First-principles data

[r2SCAN+rVV10] SrPb4Se5 (space group I4/m): theoretical energy band gap = 1.32 eV
[r2SCAN+rVV10] GaTe (space group I4/mcm, No. 140): E_f = -0.23 eV atom⁻¹ [experiment: GaTe (C2/m): formation enthalpy -78.8 kJ/mol (298 K, calorimetry)]